We ran PET-OMat-S (machine-learned potential) on Nb8Co (I4/mmm) and found that its shear modulus (Hill average) is 33.10 GPa, its Young's modulus (Hill average) is 93.49 GPa, its elastic constant C11 is 256.0 GPa, its elastic constant C12 is 132.9 GPa, its elastic constant C13 is 144.0 GPa and its elastic constant C33 is 247.7 GPa.

When triclinic W<sub>2</sub>Mo<sub>8</sub>AlNi (P-1, no. 2) is calculated with SevenNet-l3i5 (machine-learned potential), the shear modulus (Hill average) is 51.80 GPa, the Young's modulus (Hill average) is 144.6 GPa, the highest zone-centre vibration of the computed cell is 281.7 cm⁻¹, the energy of mixing from WMo4Al and WMo4Ni in the C2/m structure is 6.485 meV/atom, the Poisson's ratio (Hill average) is 0.396 and the longitudinal speed of sound in a polycrystal is 5.266 km/s.

When monoclinic Mg<sub>2</sub>Zn<sub>2</sub>SnSiO<sub>8</sub> (C2/m, no. 12) is calculated with rigid-ion Morse (force field), the shear modulus (Hill average) is 66.63 GPa, the Young's modulus (Hill average) is 174.7 GPa, the highest zone-centre vibration of the computed cell is 839.6 cm⁻¹, the energy of mixing from MgZnSnO4 and MgZnSiO4 in the Imma structure is 25.33 meV/atom, the Poisson's ratio (Hill average) is 0.311 and the longitudinal speed of sound in a polycrystal is 6.948 km/s.

We ran MACE-MPA-0 (machine-learned potential) on L12 PtAu<sub>3</sub> and found that its shear modulus (Hill average) is 31.78 GPa, its Young's modulus (Hill average) is 89.38 GPa, its energy of mixing from Pt and Au in the Fm-3m structure is 32.22 meV/atom, its Poisson's ratio (Hill average) is 0.406, its longitudinal speed of sound in a polycrystal is 3.278 km/s and its transverse speed of sound in a polycrystal is 1.302 km/s.